Calculated properties

Q: What does RPBE-D3//r2SCAN+rVV10 give for CH3 adsorbed on α-cristobalite SiO2(101) with 2.4 OSiMe3 and 2.4 OH per nm² (coverage 0.61 per nm², intact) (remark: not checked against measurements; distant slab atoms move, so it may depend on the cell's size; one of several forms of this termination; at best metastable, as a reacted form is lower in r2SCAN+rVV10)?
A: The adsorption energy, defined as E(adsorbate/surface) − E(surface) − E(free adsorbate) is -0.23 eV.

Task: estimate the optB88-vdW//rev-vdW-DF2 result for O-precovered Ru(0001) (9.8 O per nm²) with adsorbed RuO3 (1.02 nm² surface supercell) (remark: the same calculation in rev-vdW-DF2 missed its lab check on clean surfaces).
Answer: energy of adsorption (negative = exothermic) -3.24 eV and weakening of adsorption relative to the clean surface (positive if weaker) 1.63 eV

Task: estimate the RPA@PBEsol//r2SCAN+rVV10 result for MeNH2 adsorbed on bare W(110) (undissociated, 0.88 molecules/nm²) (remark: not checked against measurements).
Answer: adsorption energy, defined as E(adsorbate/surface) − E(surface) − E(free adsorbate) -1.34 eV

Task: estimate the HSE06-D3//r2SCAN+rVV10 result for SiH2I2 adsorbed on a free monolayer of h-BN (coverage 0.74 per nm², intact) (remark: not checked against measurements).
Answer: adsorption energy, defined as E(adsorbate/surface) − E(surface) − E(free adsorbate) -0.54 eV

Q: What does r2SCAN+rVV10 give for ZrCp(NMe2)3 adsorbed on bare monoclinic HfO2(-111) (undissociated, 0.76 molecules/nm²) (remark: not checked against measurements)?
A: The adsorption energy, defined as E(adsorbate/surface) − E(surface) − E(free adsorbate) is -3.16 eV.

Task: estimate the rev-vdW-DF2//r2SCAN+rVV10 result for TaF5 adsorbed on hydroxylated monoclinic ZrO2(-111), with 4.5 bridging OH per nm² (coverage 0.75 per nm², intact) (remark: not checked against measurements; counts from the monomer, though the vapour can be largely dimers; a bond of the surface opens).
Answer: adsorption energy, defined as E(adsorbate/surface) − E(surface) − E(free adsorbate) -3.11 eV

Task: estimate the RPBE-D3//r2SCAN+rVV10 result for SiHCl3 on fluorinated alpha-Al2O3(0001) with 15.3 bridge-bonded F per nm² (undissociated, 0.73 molecules/nm²) (remark: not checked against measurements).
Answer: adsorption energy, defined as E(adsorbate/surface) − E(surface) − E(free adsorbate) -0.32 eV

Q: What does HSE06-D3//r2SCAN+rVV10 give for HfI4 adsorbed on Si(100)-(2×1), with one H on each dimer atom (coverage 0.85 per nm², intact) (remark: not checked against measurements)?
A: The adsorption energy, defined as E(adsorbate/surface) − E(surface) − E(free adsorbate) is -0.85 eV.